DFT results

At the RPBE level, HfTaZr₂Fe₈ in No. 156 (remark: doubtful: it includes the strain energy of another functional's geometry) shows a mixing energy relative to HfZrFe₄ and TaZrFe₄ in the P6̄m2 structure of 2.679 meV atom⁻¹.